Simulation summary

* tetragonal Ca15Eu(O2)16 in I4/mmm: PBE0 (remark: the magnetic order is undecided) magnetic moment per atom 0.15 μ_B/atom
* monoclinic La2PtSi2 in C2/m, N interstitial defect (N_{i}): r²SCAN N binding energy (one added atom) 1.69 eV, relaxation volume of one N interstitial 8.2 Å^3, change in total magnetic moment of the cell on adding one N atom 0.00 Bohr magnetons
* K2Sc6Se3S6 in P-31m, (2-1-12) surface: r²SCAN surface energy γ 0.45 J/m2
* CsHf20C16Sb8 in P-3m1: r²SCAN+rVV10 B_0 71 GPa
* Sb2TeSe5 in Cmcm, (010) surface: r²SCAN+rVV10 surface energy γ 0.17 J/m2
* orthorhombic TmAlO3 in Pnma: r²SCAN (remark: 4f levels left out) calculated band-gap energy 6.80 eV
* monoclinic Na3Al(HPO4)(PO4)(OH) in C2/m: r²SCAN B_0 66 GPa
* B37N35 in Cm: HSE06 calculated band-gap energy 2.39 eV
* AgNb3F18 in R-3: r²SCAN+rVV10 V/N 13.4 Å3/atom
* monoclinic Ru3BiSb5 in Pc: r²SCAN+rVV10 shear modulus G 86 GPa, Young's modulus of elasticity 209 GPa
* rhombohedral Li3SnF6 in R-3: HSE06 calculated band-gap energy 4.36 eV
* monoclinic CuGa2(SeO3)4 in P21/c: r²SCAN+U+rVV10 V/N 13.5 Å3/atom
* tetragonal Zr2TiO6 in P42/mnm: an optimally tuned hybrid (PBE-based) optimally tuned short-range exact-exchange fraction 23.6 %, ⟨r²⟩ − ⟨r⟩² of the Wannier function used for tuning 1.11 Å²
* tetragonal CuHgBeGaTe4(001) slab in I-4: r²SCAN+rVV10 surface energy γ 0.51 J/m2
* rhombohedral Hf6N in R-3: r²SCAN calculated band-gap energy 0.00 eV
* cubic Y4Si3 in I-43d: r²SCAN+rVV10 V/N 24.1 Å3/atom